Computed values

At the hybrid DFT (HSE06) level, a complex of C substituting for B and C substituting for B (CB–CB) in boron nitride (BN) in F4̄3m, cubic (charge +1, spin 1/2, about Cs symmetry, nucleus: B with 4 N at 1.55 to 1.57 Å, 2.34 Å from the atom with the most spin) (remark: in a test radical the isotropic part was over 25% off the all-electron value) shows a principal ¹¹B hyperfine coupling constant of smallest magnitude of 19.8 MHz, a middle ¹¹B hyperfine tensor eigenvalue (ordered by magnitude) of 21.3 MHz, a principal ¹¹B hyperfine coupling constant with the largest absolute value of 26.0 MHz and a core polarisation term of the ¹¹B isotropic HFCC of -1.06 MHz.